Task: estimate the r2SCAN+rVV10 result for a 6-atom Mn cluster on monolayer MoTe2 (lowest heaped or upright form) (remark: its magnetic state differs between methods).
Answer: shortest Mn-Mn distance in the cluster 2.53 Å, d<sub>min</sub> to surface Te 2.62 Å, Bader charge transfer from the cluster to the support (positive when the cluster loses electrons) 1.64 e, μ<sub>spin</sub>(cluster), Hirshfeld 1.8 μ_B and adhesion energy of the cluster to the support, without cluster relaxation energy (positive = attractive) 3.11 eV